Simulation summary

Rb₆H₄Se in Cmcm, no. 63 by r2SCAN+rVV10 -> electrons per atom (filled shells, Rb 4p) 6.0, band centre from the valence band top (filled shells, Rb 4p) -11.27 eV, electrons per atom (filled shells, H 1s) 1.6, band centre from the valence band top (filled shells, H 1s) -1.24 eV, electrons per atom (filled shells, Se 4p) 5.4, band centre from the valence band top (filled shells, Se 4p) -0.59 eV
TiPd₂CuAu in P2₁/m, no. 11 by r²SCAN -> electrons per atom (filled shells, Ti 3d) 2.8, band centre from the Fermi level (filled shells, Ti 3d) -2.21 eV, electrons per atom (filled shells, Pd 4d) 9.3, band centre from the Fermi level (filled shells, Pd 4d) -3.14 eV, electrons per atom (filled shells, Cu 3d) 9.7, band centre from the Fermi level (filled shells, Cu 3d) -2.61 eV
MgCr2(PO4)2 in P-1 by r2SCAN+U -> electrons per atom (filled shells, Cr 3d) 4.4, band centre from the valence band top (filled shells, Cr 3d) -2.01 eV, electrons per atom (filled shells, P 3p) 1.1, band centre from the valence band top (filled shells, P 3p) -7.77 eV, electrons per atom (filled shells, O 2p) 5.1, band centre from the valence band top (filled shells, O 2p) -5.62 eV
ScZr₂Co₉ in R3̄m, no. 166 by r²SCAN -> electrons per atom (filled shells, Sc 3d) 1.9, band centre from the Fermi level (filled shells, Sc 3d) -2.38 eV, electrons per atom (filled shells, Zr 4d) 3.2, band centre from the Fermi level (filled shells, Zr 4d) -2.69 eV, electrons per atom (filled shells, Co 3d) 7.8, band centre from the Fermi level (filled shells, Co 3d) -2.66 eV
BaSr5Bi4 in C2/m by r2SCAN+rVV10 -> electrons per atom (filled shells, Ba 5p) 6.0, band centre from the Fermi level (filled shells, Ba 5p) -14.51 eV, electrons per atom (filled shells, Bi 6s) 1.8, band centre from the Fermi level (filled shells, Bi 6s) -10.59 eV, electrons per atom (filled shells, Bi 6p) 4.9, band centre from the Fermi level (filled shells, Bi 6p) -2.07 eV
La₄NiRh in P2₁/m, no. 11 by r²SCAN -> electrons per atom (filled shells, Rh 4d) 8.3, band centre from the Fermi level (filled shells, Rh 4d) -2.65 eV
GaAm3O6 in Cmc21 by r²SCAN -> electrons per atom (filled shells, Am 5f) 6.2, band centre from the valence band top (filled shells, Am 5f) -1.00 eV, electrons per atom (filled shells, O 2p) 4.8, band centre from the valence band top (filled shells, O 2p) -4.28 eV
La₂Pd₅Sn in I4mm, no. 107 by r²SCAN -> electrons per atom (filled shells, La 5d) 1.9, band centre from the Fermi level (filled shells, La 5d) -2.97 eV, electrons per atom (filled shells, La 4f) 0.2, band centre from the Fermi level (filled shells, La 4f) -2.37 eV, electrons per atom (filled shells, Pd 4d) 9.3, band centre from the Fermi level (filled shells, Pd 4d) -3.08 eV
BaNiCuGe in R3m, no. 160 by r²SCAN -> electrons per atom (filled shells, Ge 4s) 1.6, band centre from the Fermi level (filled shells, Ge 4s) -8.73 eV, electrons per atom (filled shells, Ge 4p) 3.7, band centre from the Fermi level (filled shells, Ge 4p) -2.84 eV
IrCuZnGa in F4̄3m, no. 216 by r²SCAN -> electrons per atom (filled shells, Ga 4s) 1.3, band centre from the Fermi level (filled shells, Ga 4s) -7.99 eV, electrons per atom (filled shells, Ga 4p) 2.7, band centre from the Fermi level (filled shells, Ga 4p) -4.65 eV
Zn₂RhO₄ in P4₁22, no. 91 by r²SCAN -> electrons per atom (filled shells, Zn 3d) 9.9, band centre from the Fermi level (filled shells, Zn 3d) -5.09 eV, electrons per atom (filled shells, Rh 4d) 7.0, band centre from the Fermi level (filled shells, Rh 4d) -3.11 eV, electrons per atom (filled shells, O 2p) 5.1, band centre from the Fermi level (filled shells, O 2p) -3.83 eV
ordered Mg₀.₅Zn₀.₅Pd in P4/mmm, no. 123 by r²SCAN -> electrons per atom (filled shells, Pd 4d) 9.6, band centre from the Fermi level (filled shells, Pd 4d) -3.34 eV, electrons per atom (filled shells, Zn 3d) 10, band centre from the Fermi level (filled shells, Zn 3d) -7.47 eV
PtVTe2 in P21/c by r2SCAN+rVV10 -> electrons per atom (filled shells, Te 5p) 4.2, band centre from the Fermi level (filled shells, Te 5p) -3.40 eV
BaSrNi4Ge2 in P-6m2 by r²SCAN -> electrons per atom (filled shells, Ge 4p) 3.6, band centre from the Fermi level (filled shells, Ge 4p) -3.38 eV
AgPtIO₆ in P3̄1c, no. 163 by r²SCAN -> electrons per atom (filled shells, Ag 4d) 9.8, band centre from the valence band top (filled shells, Ag 4d) -1.33 eV, electrons per atom (filled shells, Pt 5d) 7.6, band centre from the valence band top (filled shells, Pt 5d) -4.13 eV, electrons per atom (filled shells, I 5p) 1.6, band centre from the valence band top (filled shells, I 5p) -7.50 eV
antifluorite rubidium selenide in Fm3̄m, no. 225 by r2SCAN+rVV10 -> electrons per atom (filled shells, Rb 4p) 6.0, band centre from the valence band top (filled shells, Rb 4p) -10.72 eV, electrons per atom (filled shells, Se 4p) 5.4, band centre from the valence band top (filled shells, Se 4p) -0.27 eV
KAu₃SeS in P3m1, no. 156 by r2SCAN+rVV10 -> electrons per atom (filled shells, S 3p) 4.7, band centre from the valence band top (filled shells, S 3p) -3.84 eV
Mg4PdPt2Au in R-3m by r²SCAN -> electrons per atom (filled shells, Pd 4d) 9.7, band centre from the Fermi level (filled shells, Pd 4d) -3.10 eV, electrons per atom (filled shells, Pt 5d) 9.5, band centre from the Fermi level (filled shells, Pt 5d) -3.20 eV, electrons per atom (filled shells, Au 5d) 9.8, band centre from the Fermi level (filled shells, Au 5d) -5.25 eV
Sc₂WFe₅B₂ in P4/mbm, no. 127 by r²SCAN -> electrons per atom (filled shells, Sc 3d) 2.0, band centre from the Fermi level (filled shells, Sc 3d) -2.30 eV, electrons per atom (filled shells, W 5d) 5.1, band centre from the Fermi level (filled shells, W 5d) -2.79 eV, electrons per atom (filled shells, Fe 3d) 6.7, band centre from the Fermi level (filled shells, Fe 3d) -2.67 eV
Hf₂TiNiIr₂Al₃ in Amm2, no. 38 by r²SCAN -> electrons per atom (filled shells, Ir 5d) 7.9, band centre from the Fermi level (filled shells, Ir 5d) -3.38 eV, electrons per atom (filled shells, Al 3p) 2.4, band centre from the Fermi level (filled shells, Al 3p) -3.26 eV
PdCu in R3̄m, no. 166 by r²SCAN -> electrons per atom (filled shells, Pd 4d) 9.4, band centre from the Fermi level (filled shells, Pd 4d) -2.80 eV, electrons per atom (filled shells, Cu 3d) 9.8, band centre from the Fermi level (filled shells, Cu 3d) -2.21 eV
CsCeSeF₂ in Cmcm, no. 63 by r2SCAN+rVV10 -> electrons per atom (filled shells, Se 4p) 4.7, band centre from the Fermi level (filled shells, Se 4p) -2.89 eV, electrons per atom (filled shells, F 2p) 5.6, band centre from the Fermi level (filled shells, F 2p) -5.40 eV
InGaGeF₆ in P3m1, no. 156 by r2SCAN+rVV10 -> electrons per atom (filled shells, F 2p) 5.5, band centre from the valence band top (filled shells, F 2p) -4.90 eV
CsCl-type MnHg in Pm3̄m, no. 221 by r²SCAN -> electrons per atom (filled shells, Mn 3d) 5.6, band centre from the Fermi level (filled shells, Mn 3d) -3.65 eV, electrons per atom (filled shells, Hg 5d) 9.9, band centre from the Fermi level (filled shells, Hg 5d) -8.12 eV